r²SCAN gives orthorhombic AlHfV (space group Imma) a maximum spin moment within an atomic sphere of 1.72 μB and a relative energy of the lowest-lying non-altermagnetic spin structure (lowest altermagnet taken as zero) of -70 meV per magnetic atom.
r2SCAN+U predicts that K4NpPu3O12 (space group C2/m) has a maximum spin moment within an atomic sphere of 3.45 μB.
r2SCAN+U gives tetragonal Na4NpO5 (space group I4/m) a maximum spin moment within an atomic sphere of 1.02 μB.
r²SCAN gives TiMn4Pd15 (space group P4/mmm) a maximum spin moment within an atomic sphere of 4.18 μB.
r²SCAN predicts that orthorhombic CoNiRuW (space group Pmmm) has a maximum spin moment within an atomic sphere of 1.49 μB.
r²SCAN predicts that orthorhombic Al3TiV12 (space group Pmmm) has a maximum spin moment within an atomic sphere of 1.12 μB.
r2SCAN+U+rVV10 gives triclinic Fe3(SO4)2(OH)5·2H2O (space group P1) a maximum spin moment within an atomic sphere of 4.02 μB.
r²SCAN predicts that tetragonal As3Cu2OU2 (space group P4/nmm) has a maximum spin moment within an atomic sphere of 2.29 μB.